Within r2SCAN meta-GGA, a Zn atom (bonded to 4 O at 1.89 to 2.04 Å) in amorphous InGaZnO4 (cooled at 3 K/ps) (defect-free, quenched sample 4) (remark: such values missed their lab check; a learned potential made the glass) is found to have a C_Q(⁶⁷Zn) of 19.9 MHz and an asymmetry parameter η of the electric field gradient tensor of 0.63.